Computed values

formula, space group, system, method, remark, result
OsCr3Li2O8, R3m, -, r2SCAN, -, magnetic moment 0.0 μB per atom
Cr3TaCN3, P3m1, -1.6% uniaxial strain along [0001], PET-MAD-S 1.6 (machine-learned potential), without LO-TO splitting, maximum zone-center phonon frequency (no LO-TO splitting) 735 1/cm
NiNbC, Pmma, -, PBE, -, lattice parameter a 9.797 Å; lattice constant b 3.102 Å; unit-cell edge length c 6.456 Å
SnGeSi2O8, C2, -, PW91, doubtful: it includes the strain energy of another functional's geometry, formation energy per atom -2.1 eV atom⁻¹